Calculated properties

wurtzite GaN (P63mc), Bi on Ga's site, charge +2 by DFT (PBEsol) (remark: from a small supercell, whose images affect the defect strongly) => minimum principal value of the onsite force-constant tensor Φii of the bismuth atom 25.0 eV/Å², intermediate principal value of the onsite force-constant tensor Φii of the bismuth atom 27.0 eV/Å², maximum principal value of the onsite force-constant tensor Φii of the bismuth atom 27.0 eV/Å²